Computed values

Within r2SCAN, substitutional Sn on the Ta site in amorphous Ta₃₆Si₁₄N₅₀ (mean over sites) (remark: not checked against measurements; a learned potential made the glass; some hops don't start from their lowest state; the glass settled further at some sites; only 1 site gave a value; sites were chosen for an easy hop of the host's atom) is found to have a binding energy to a neighbouring Ta vacancy (positive if they attract) of 0.85 eV.
Within rev-vdW-DF2//r²SCAN+rVV10, the reaction Hf(NMe2)4 → Hf(NMe2)3* + NMe2* (dissociative adsorption) on Ru(0001), with a quarter layer of O in hcp hollows (2×2) (1.01 nm² cell) (remark: r2SCAN+rVV10 missed its lab check on barriers; crowded by its periodic images) is found to have an activation barrier (from the adsorbed state) of 0.17 eV, a transition-state energy (relative to the separated reactants) of -2.47 eV, a reverse barrier of 0.04 eV and an overall barrier (largest rise from any state to a later one) of 0.17 eV.
a shorted capacitor of polar (Pca21) Hf0.5Zr0.5O2 (001) between Ti-ended TiN(111) electrodes (8 cation planes thick, ordered alloy, rock-salt TiN strained to fit the film, abrupt single-domain model, polarization counted from cubic fluorite, with 1/2 N added for each outermost cation at its top interface, polarized toward the top interface) was studied in PBEsol on r²SCAN+rVV10 geometries (remark: the same calculation in HSE06 missed its lab check; a band edge is near the Fermi level in r2SCAN+rVV10, so carriers may spill into the film), where its electron barrier (interface that the polarization points away from) equals 0.68 eV, its electron barrier (interface that the polarization points toward) equals 0.29 eV, its hole barrier (interface that the polarization points away from) equals 3.33 eV and its hole barrier (interface that the polarization points toward) equals 3.72 eV.
Within r2SCAN, an In atom (bonded to 4 O; 3.94 Å from the defect) at an O vacancy (charge 0; the missing O was bonded to 1 In, 1 Ga and 1 Zn; nearest metals Zn at 1.7 Å, In at 1.7 Å, Ga at 2.8 Å, In at 3.1 Å and Ga at 3.3 Å) in reduced-density amorphous InGaZnO₄ (ρ = 5.24 g cm⁻³) (remark: such values missed their lab check, which had only other elements; a learned potential made the glass; the sign means little, as η is near 1) is found to have a quadrupole coupling C_Q of ¹¹⁵In of 285 MHz and a field-gradient asymmetry η of 0.90.
Within rev-vdW-DF2, an ordered monolayer of the phosphonic acid C6H7O3P (R-PO(OH)2 → RPO3H* + H*, R = phenyl, H* on a surface anion) on clean monoclinic ZrO₂(1̄11) (2.25 molecules per nm², 1 per cell) (remark: protons moved, so the layer isn't quite the equation's product) is found to have a mean number of bonds to the surface of 3 per molecule and a mean bond length from the molecule's O to the surface's Zr of 2.19 Å.
GaAs (F-43m) with Cd on 6.25% of the Ga sites (1.4×10²¹ cm⁻³) (periodic array of neutral dopants, at the undoped r2SCAN lattice, no spin-orbit coupling) was studied in LAK on r²SCAN geometries (remark: the same calculation in HSE06 missed its lab check), where its calculated change in the band gap (undoped host with as many holes in jellium) equals 0.001 eV, its rise of the absorption edge (undoped host with as many holes in jellium) equals 0.626 eV, its optical effective mass (undoped host with as many holes in jellium) equals 0.456 m_e and its unscreened plasma energy (undoped host with as many holes in jellium) equals 2.04 eV.
Within scalar-relativistic ωB97M-V, the Co + Zr system (two neutral atoms in free space) (lowest electronic state found, classical scattering by the repulsive part of the potential, by centre-of-mass energy) (remark: not checked against measurements) is found to have a momentum-transfer cross section (at 100 eV) of 3.55 Å², a momentum-transfer cross section (at 300 eV) of 2.32 Å², a momentum-transfer cross section (at 1000 eV) of 1.35 Å² and a momentum-transfer cross section (at 3000 eV) of 0.710 Å².
splitting of CH₂OH* into CH₂* + OH* on the mixed silicon/titanium-terminated Ti₅Si₃(0001) surface was studied in harmonic transition-state theory on optB88-vdW//rev-vdW-DF2 (remark: the same calculation in rev-vdW-DF2 missed its lab check on barriers; its magnetic state may differ from rev-vdW-DF2's; the program warned about an electronic state), where its log10 of the backward rate constant in s⁻¹ (300 °C, per site at unit coverages) equals -7.4.
An O atom (neighbours Zn at 1.87 Å (which has 4 O), Zn at 1.89 Å (4 O), Zn at 1.89 Å (5 O); 1.98 Å from the defect) at an O vacancy (charge +2; the missing O was bonded to 1 Ga and 3 Zn; nearest metals Zn at 1.8 Å, Zn at 2.3 Å, Zn at 2.3 Å, Ga at 2.3 Å and Ga at 3.2 Å) in amorphous In-Ga-Zn oxide (In:Ga:Zn = 1:1:4) was studied in HSE06 on r²SCAN geometries (remark: such values missed their lab check; a learned potential made the glass; includes a lasting rearrangement of the glass), where its quadrupole coupling C_Q of ¹⁷O equals 3.74 MHz and its field-gradient asymmetry η equals 0.26.
Within LAK on r²SCAN geometries, lutetium-doped R3m InGaZnO₄ with a dopant concentration of 3.1×10²¹ cm⁻³ (25% of the zinc sites) (crystal with Ga and Zn in separate layers, periodic array of neutral dopants, at the undoped r2SCAN lattice, no spin-orbit coupling) (remark: not checked against measurements) is found to have a Fermi level above the conduction band edge (undoped host with as many electrons in jellium) of 1.961 eV.
Within r2SCAN, an H atom (of a hydroxyl; nearest O at 0.966 and 2.40 Å; its O has Ga at 2.03 Å (which has 6 O), In at 2.29 Å (6 O), In at 2.32 Å (4 O)) at interstitial H (charge -1; as a hydroxyl; nearest metals In at 2.6 Å, Ga at 2.6 Å, In at 2.8 Å, In at 2.8 Å and In at 3.1 Å) in a-InGaO (In:Ga = 3:1) (remark: such values missed their lab check, which had only other elements; a learned potential made the glass; it may ionize in a larger cell; metals trap two of the electrons, and in HSE06 such forms are almost never as stable as charge +1; includes a lasting rearrangement of the glass) is found to have a quadrupole coupling C_Q of ²H of 0.300 MHz and a field-gradient asymmetry η of 0.01.
the aqueous SiF₃-OSi(OSiH₃)₃ + HF + H₃O⁺ reaction (Si–O cleavage, SiO₂ cluster model) (3 further explicit waters, etchant at 1 mol/L, its parts already together, associative path) was studied in ωB97M-V/C-PCM//B3LYP-D4 (remark: this method missed its lab check; in ωB97M-V/SMD it lies below a neighboring minimum, so is no barrier from that side), where its Gibbs energy of the third transition state relative to the separated reactants (H transfer, 25 °C) equals 48.9 kJ/mol.
Within r²SCAN on r²SCAN+rVV10 geometries, an N atom (in C8H21HfN2; bonded to 2 C and Hf; one of 2 alike) of the adsorbed product of the step O-Hf(NEt2)3* → O-HfH(NEt2)2* + EtN=CHMe (earlier: Hf(NEt2)4 binds at O-H and loses NEt2 as HNEt2) on α-cristobalite SiO₂(101) slab with single (Q3) silanols at a coverage of 4.9 nm⁻² (coverage 0.61 per nm²) (remark: the product may have lower forms) is found to have a Bader charge of N (ground state) of -1.27 e, a Bader charge of N (with the core hole, counting its charge) of -1.20 e, an adsorbate's gain of Bader electrons with the core hole (which overstates the charge transfer) of 0.12 and a range of the initial-state N 1s shifts over the like atoms (highest less lowest) of 0.11 eV.
Within harmonic transition-state theory on optB88-vdW//rev-vdW-DF2, the reaction BN* → B* + N* on Si-terminated CoSi2(111) (remark: the same calculation in rev-vdW-DF2 missed its lab check on barriers; the surface itself rearranges; the saddle has no imaginary mode on a rigid slab) is found to have a log10 of the backward rate constant in s⁻¹ (300 °C, per site at unit coverages) of 10.0.
Within r²SCAN+rVV10, the etch step (*N)3Si(NH2) + HF(g) → (*N)3SiF + NH3(g) (HF replacing NH2) on a-Si₃N₄ surface model with 4.3 NH₂ sites and 4.3 NH sites per nm² (at the Si that starts bonded to N at 1.72, N at 1.75, N at 1.77 and N at 1.77 Å, whose 1.72 Å bond breaks, 1.16 nm² cell) (remark: one patch of a glass that a learned potential made; one site of one small amorphous model; the surface is metastable, as it has a lower form) is found to have a highest occupied level of the slab (before the step, relative to vacuum) of -4.52 eV and a lowest unoccupied level of the slab (before the step, relative to vacuum) of -0.78 eV.
An ordered monolayer of the thiol C8H18S (R-SH → RS* + ½ H2, R = octyl) on bare Au(111) (4.58 molecules per nm², 1 per cell) was studied in r²SCAN+rVV10 on rev-vdW-DF2 geometries (remark: not checked against measurements; without the herringbone reconstruction), where its work function of the uncoated surface equals 5.25 eV.
the N + Zn system (two neutral atoms in free space) (lowest electronic state found, relative to the separate atoms) was studied in scalar-relativistic MP2 (remark: not checked against measurements), where its interaction energy (0.4 Å apart) equals 842.8 eV, its interaction energy (0.45 Å apart) equals 589.2 eV, its interaction energy (0.5 Å apart) equals 418.7 eV, its interaction energy (0.6 Å apart) equals 224.2 eV, its interaction energy (0.7 Å apart) equals 128.6 eV and its interaction energy (0.8 Å apart) equals 77.49 eV.
W in Im-3m ((001) top surface, current in that plane and perpendicular to [100], single crystal with fully diffuse surfaces) was studied in r²SCAN + a Boltzmann size-effect model (remark: not checked against measurements), where its square-wire resistivity at 295 K (5 nm wide) equals 24.6 μΩ cm, its square-wire resistivity at 295 K (10 nm wide) equals 15.2 μΩ cm and its square-wire resistivity at 295 K (20 nm wide) equals 10.1 μΩ cm.
Within HSE06, an N vacancy near the interface of SiO2 on Si3N4 (5.0 Å into the amorphous Si3N4 from interface 2, at a site bonded to 3 Si) (remark: one site in one model) is found to have a net spin moment (charge state -3) of 0.00 μB and a shortest distance across the vacancy, Si-Si (charge state -3) of 2.37 Å.
The initial uptake of Si2H6 with no inhibitor on bare Si(100), with buckled dimers (p(2×2)) versus amorphous SiO2 with 4.1 OH per nm² (precursor at 10 Pa) was studied in transition-state theory on HSE06-D3(BJ)//r²SCAN+rVV10 (no better than guessing on published processes) (remark: r2SCAN+rVV10 missed its lab check on sticking probabilities; first steps on ideal surfaces, not a film's selectivity; one patch of a glass that a learned potential made; the slab has a lower form; this approach missed its lab check on selectivity), where its log10 of the uptake rate on bare Si over that on SiO2 (400 °C) equals 11.3.
polar orthorhombic (Pca21) ZrO₂ with Sc on 3.12% of the cation sites and Ta on 3.12% of the cation sites (stress-free, one quasi-random Zr30ScTaO64 cell) was studied in r²SCAN+rVV10 (remark: not checked against measurements), where its calculated band gap (counting any defect levels) equals 4.1 eV.
the surface reaction MoBr₄* + Al* ⟶ MoBr₃* + AlBr* on the Mo(110) slab was studied in rev-vdW-DF2 (remark: this method missed its lab check; close to its periodic image, so may depend on the cell's size; a reactant or product has no intact minimum; further bonds break past the saddle), where its activation barrier from the separately adsorbed reactants equals 0.40 eV.
Within LAK on r²SCAN geometries, an O atom (bonded to 3 Ga; 3.95 Å from the defect) at an O vacancy (charge 0; the missing O was bonded to 3 Ga; nearest metals Ga at 1.6 Å, Ga at 1.6 Å, Ga at 2.3 Å, Ga at 3.3 Å and Ga at 3.7 Å) in a-GaZnO (Ga:Zn = 5:1) (remark: such values missed their lab check; a learned potential made the glass) is found to have a quadrupole coupling C_Q of ¹⁷O of 5.17 MHz.
The (N_O + Hᵢ) complex in MgO (in its lowest form at each charge) was studied in HSE06 (remark: not checked against measurements), where its relaxation volume (charge 0) equals 5.3 Å³, its slope of the formation energy with tensile biaxial strain in the (001) plane (charge 0) equals -75 meV/%, its slope of the formation energy with tensile strain under uniaxial stress along [110] (charge 0, minimum over orientations) equals -54 meV/% and its slope of the formation energy with tensile strain under uniaxial stress along [110] (charge 0, maximum over orientations) equals -17 meV/%.
Within HSE06 (partly with r²SCAN force constants) + T-matrix and Boltzmann transport, Hᵢ in m-HfO₂ (charge -1, no free-carrier scattering, 1e20 defects/cm³, averaged over directions) (remark: the same calculation in r2SCAN missed its lab check on dopants that give free carriers; the defect's scattering is probably a little low; the host's anharmonic force constants fit less well than usual) is found to have a lattice thermal conductivity at 200 K of 17.2 W/(m K), a lattice thermal conductivity at 400 K of 8.59 W/(m K) and a lattice thermal conductivity at 600 K of 5.94 W/(m K).
Within PBE0-D3(BJ)//ωB97X-D3(BJ), the product complex of the gas-phase reaction Hf(CH3)2Cp2 + SiF(OSiH3)3 → Hf(CH3)Cp2F + Si(CH3)(OSiH3)3 (singlet; second reactant: a molecular model of a fluoride; surface modeled: silica) (remark: not checked against measurements) is found to have an enthalpy at 298 K relative to the separated reactants of -108.3 kJ/mol.
wurtzite AlN doped with 41.7% Sc on the cation sites ((0001) film at -3% biaxial strain, one quasi-random Al28Sc20N48 cell, uniform polarization reversal through the layered hexagonal structure) was studied in r²SCAN+rVV10 (remark: this method missed its lab check; real films switch at far lower fields), where its intrinsic coercive field from the path's steepest slope (forward) equals 31.7 MV/cm and its intrinsic coercive field from the path's steepest slope (backward) equals 31.8 MV/cm.
rocksalt HfN in Fm3̄m, No. 225 (r2SCAN structure) was studied in r²SCAN + spin-orbit coupling + Boltzmann transport with a constant mean free path (remark: the same calculation in r2SCAN missed its lab check), where its apparent carrier density from the size of the mean Hall coefficient at 295 K equals 5.57 ×10²² cm⁻³ and its Hall mobility at 295 K per nm of mean free path equals 1.66 cm²/(V s).
the gas-phase reaction SiH2(thf) → SiH2 + THF (thf: tetrahydrofuran) was studied in ωB97M-V//PBE0-D3(BJ) (remark: not checked against measurements), where its bond dissociation enthalpy at 298 K equals 94.8 kJ/mol, its Gibbs energy of reaction at 298 K and 1 bar equals 51 kJ/mol, its Gibbs energy of reaction at 500 K and 1 bar equals 21 kJ/mol and its Gibbs energy of reaction at 700 K and 1 bar equals -8 kJ/mol.
Hf(OtBu)4 adsorbed on TiN(111), with a full layer of O in the places of the next N, and H on one O in three (coverage 0.62 per nm², intact) was studied in vdW-DF2 (remark: an idealized termination; at best metastable, as a reacted form is lower in r2SCAN+rVV10), where its shortest bond from adsorbate Hf to surface O equals 2.66 Å.
Within PBEsol + defect scattering theory, V_Mo in Mo₃Al in Pm3̄n, No. 223 (remark: not checked against measurements) is found to have a residual resistivity in the dilute limit of 54.9 μΩ cm per at.%.
Within PBEsol, Ga_Ni in NiSi₂ in Fm3̄m, No. 225 (remark: not checked against measurements) is found to have a relaxation volume of 13.9 Å³, a slope of the formation energy with tensile biaxial strain in the (001) plane of -80 meV/% and a slope of the formation energy with tensile strain under uniaxial stress along [100] of -23 meV/%.